Simulation summary

Crystal; System; Theory; Result
gas-phase formation of SiH(OCH3)3 and CH3OSiH2SiH3 from Si(OCH3)4 and Si2H6 via ligand exchange; -; ωB97X-D3(BJ); "interatomic distance R(Si-H) of the newly created bond in the first product 1.48 Å; Mayer bond order of the first product's new silicon–hydrogen bond 0.97; Hirshfeld atomic charge of silicon in product 1 0.50 e; newly formed Si–O bond distance in product 2 1.65 Å; Mayer bond index for the Si-O bond formed in the second product 1.14; Hirshfeld net atomic charge on the silicon atom at the site of reaction in the second product 0.29 e"
gaseous SiH(OEt)3; name: triethoxysilane; ωB97X-D3(BJ); "r(Si-H) (center to ligand) 1.478 Å; min. Si-O distance (centre to ligand) 1.631 Å; longest Si–O distance from the central atom to a ligand 1.641 Å; smallest angle between Si–H and Si–O bonds at the same Si atom 106 °; maximum H-Si-O angle 114 °; smallest O–Si–O bond angle 106 °"
gas-phase insertion pathway from SiH3N(CH3)2 + SiF2 to CH3N(CH3)SiH2SiHF2; -; ωB97X-D3(BJ); "length of the reacting Si–H bond in the first reactant 1.49 Å; MBO(Si–H) for the reacting bond in the first reactant 0.95; Hirshfeld partial charge on the Si atom of the first reactant 0.34 e"
the first transition state in the aqueous cleavage of the Si-H bond of SiH(SiH3)2-H (a cluster model of silicon) by water (helped by NH3); "3 further explicit waters, etchant at 1 mol/L, associative path; at this point: Si-O forms and H transfer"; B3LYP-D4/C-PCM; "Si-H bond distance (bond to the leaving group) 1.492 Å; magnitude of the unstable-mode frequency 63 cm^-1; d(Si–O) of the forming bond 2.114 Å; angle θ between the incipient bond and the bond to the leaving group (LG) 84 °"